Computed values

Sr3TiRuO7 [#107] was studied in SevenNet-0 (machine-learned potential), where its volume equals 13.4 Å³/atom.

A two-dimensional (2D) nanosheet of SnS was studied in DFT (PBE) (remark: doubtful), where its electron affinity equals 4.34 eV.